B3Mo2NiW [Cmcm, #63], (130) face, spin polarisation off | r2SCAN meta-GGA | work function: 4.90 eV